Lu-substituted polar orthorhombic HfO2 with Lu on 6.25% of cation sites and 1.56% of the O sites vacant to compensate it, (001) epitaxial film, -2% biaxial strain, alloy modeled by one Hf30Lu2O63 SQS
functional: DFT-LDA
remark: not checked against measurements
lattice constant a: 5.085 Å
lattice constant b: 4.888 Å
lattice constant c: 5.094 Å